Compound; Space group; Case; Functional; Remark; Result
monoclinic NbSnTe2SSe; Pm, #6; -; HSE03; doubtful: it includes the strain energy of another functional's geometry; ΔH_mix relative to NbSnS3Se (Pm) and NbSnTe3Se (Pm) 4.648 meV/atom
Hf2SnS6; -; neutral point defect V_{Hf} in a sheet, 36-atom cell, from the pure elements; r²SCAN; -; formation energy E_f 7.7 eV